Simulation summary

Formula & Symmetry & Theory & Independent-particle electronic dielectric constant & Abbe coefficient & Spread of the absorption onset energy E_onset between polarisations [eV] & α(589 nm) [per μm] \\
\hline
TiHfBa2O6 & Fm-3m & r²SCAN with independent particles and HSE06's gap & 4.59 & 26.1 & 0.00 & 0.00 \\
barium tellurite (BaTeO3) & P21/m & r²SCAN with independent particles and HSE06's gap & 3.77 & 24.0 & 0.77 & 0.00 \\